DFT results

VMoCo₈ (P4/m, No. 83)
functional: DFT-r2SCAN
remark: doubtful
mean atomic volume: 11 Å³ per atom